Calculated properties

Formula, Method, Remark, Barrier height from the separately adsorbed reactants [eV]
CH3C(C)CHC(CH3)CH2O + O → CH3C(C)CHC(CH3)CHO + OH reaction with all species adsorbed on Ru(0001), r²SCAN+rVV10//rev-vdW-DF2, the same calculation in rev-vdW-DF2 missed its lab check, 1.88
conversion of adsorbed C5H4Et and one O adatom into the adsorbates cyclo[C(CH2CH2)CHCHCHCH] and OH on Mo(110), r²SCAN+rVV10//rev-vdW-DF2, the same calculation in rev-vdW-DF2 missed its lab check, 1.36